Computed values

Formula & Symmetry & Case & Method & Remark & Result \\
\hline
SbAsO4 & P21/m & (001) surface & r²SCAN+D4 & - & ionization potential 6.74 eV \\
manganese iron germanide (MnFe$_{3}$Ge$_{4}$) & No. 146 & - & r2SCAN & - & largest atomic moment 3.06 μB; magnetisation 0.97 T; size of the spin polarisation at Fermi level 1 %; lead of parallel spins over the best other order 6 meV per magnetic atom \\
SmMgCu & P-62m & - & r2SCAN & 4f moments left out & net moment 0.00 μB per atom \\
rhodium platinum germanide (RhPtGe$_{2}$) & No. 31 & (101) surface, slab: large & r2SCAN & - & adsorption energy of H by r2SCAN -0.38 eV \\
gadolinium gallium oxide (Gd$_{12}$Ga$_{4}$O$_{23}$) & No. 6 & - & r2SCAN & the magnetic order is undecided & largest atomic moment 6.86 μB; magnetisation 0.59 T \\
TiPt7 & I4/mmm & - & r2SCAN & - & shear modulus 85 GPa; Young's modulus 231 GPa \\
La3NiAlS7 & P63 & - & r2SCAN & - & energy of formation -1.96 eV per atom \\
Li2CdSnTe4 & Pmn21 & - & HSE06 & - & calculated least direct gap 1.75 eV \\